- EuGe2-type calcium disilicide: PBE density of states within about 0.2 eV of the Fermi level 0.182 states/eV per atom, mean Fermi velocity 6.364 10⁵ m/s, Drude plasma energy (mean over directions) 3.072 eV, Drude plasma energy (in the basal plane) 3.325 eV, Drude plasma energy (along c) 2.490 eV, resistivity times mean free path, ρλ (mean over directions) 35.41 10⁻¹⁶ Ω m²
- Mo [Im-3m], at 5 GPa: PBEsol density of states within about 0.2 eV of the Fermi level 0.615 states/eV per atom, mean Fermi velocity 8.130 10⁵ m/s, shear modulus (Hill average) 131.6 GPa, Young's modulus (Hill average) 344.8 GPa, elastic constant C11 524.9 GPa, elastic constant C12 191.1 GPa; vs experimental value: Mo (Im-3m) at ambient pressure: shear modulus 125 GPa (polycrystal, 293 K), C12 176 GPa (single crystal, 293 K, ultrasonic); Mo (bcc, Im-3m) at ambient pressure: Young's modulus 329 GPa, C11 463.7 GPa (298 K)
- B11 TiAu [P4/nmm]: r2SCAN density of states within about 0.2 eV of the Fermi level 0.503 states/eV per atom, mean Fermi velocity 4.443 10⁵ m/s
- HfZrC₂ [I4₁/amd]: PBEsol density of states within about 0.2 eV of the Fermi level 0.143 states/eV per atom
- rock-salt titanium nitride: PBE density of states within about 0.2 eV of the Fermi level 0.425 states/eV per atom, mean Fermi velocity 7.051 10⁵ m/s, shear modulus (Hill average) 185.9 GPa, Young's modulus (Hill average) 455.4 GPa, elastic constant C11 576.5 GPa, elastic constant C12 125.9 GPa; vs experimental value: shear modulus 192 GPa (cubic), Young's modulus 340 GPa, C11 625 GPa (cubic), C12 165 GPa (cubic)
- CaAu5 [F-43m]: r2SCAN density of states within about 0.2 eV of the Fermi level 0.308 states/eV per atom
- TaWSi [P3m1]: r2SCAN density of states within about 0.2 eV of the Fermi level 0.489 states/eV per atom, mean Fermi velocity 6.008 10⁵ m/s, Drude plasma energy (mean over directions) 5.382 eV, Drude plasma energy (in the basal plane) 5.240 eV, Drude plasma energy (along c) 5.655 eV, resistivity times mean free path, ρλ (mean over directions) 11.00 10⁻¹⁶ Ω m²
- B1 zirconium carbide, under 4 GPa pressure: PBE density of states within about 0.2 eV of the Fermi level 0.152 states/eV per atom, mean Fermi velocity 5.620 10⁵ m/s
- ZrHf₃N₄ [Pm3̄m]: r2SCAN density of states within about 0.2 eV of the Fermi level 0.315 states/eV per atom, shear modulus (Hill average) 164.3 GPa, Young's modulus (Hill average) 412.0 GPa, elastic constant C11 596.2 GPa, elastic constant C12 119.6 GPa, elastic constant C44 127.7 GPa
- HfZrCO [P3m1]: WC density of states within about 0.2 eV of the Fermi level 0.241 states/eV per atom, mean Fermi velocity 4.193 10⁵ m/s
- CrB-type calcium monosilicide, under 6 GPa pressure: r2SCAN density of states within about 0.2 eV of the Fermi level 0.367 states/eV per atom, Drude plasma energy (mean over directions) 2.830 eV, resistivity times mean free path, ρλ (mean over directions) 28.73 10⁻¹⁶ Ω m²
- iridium oxide [P4₂/mnm]: PBE density of states within about 0.2 eV of the Fermi level 0.501 states/eV per atom